First-principles data

We ran r²SCAN on a •N≡Ga3 dangling bond with an added F, near the interface of SiO2 on polar-face GaN (1.0 Å into the GaN from interface 2, the N face, (000-1), of GaN against SiO2) (remark: one site in one model; the site was built around H, so may be tight; a lower structure may be missing; the passivant doesn't stay bonded at the defect; the defect moves or rebonds away from this site; not checked against measurements) and found that its binding energy of F relative to a free F atom (positive if bound), charge state -1 before and after binding is 2.19 eV, its binding energy relative to an isolated F atom with the Fermi level at midgap of GaN (positive = bound) is 2.19 eV and its F removal energy referenced to the free atom at EF = Ev + Eg of GaN (positive if bound) is 2.83 eV.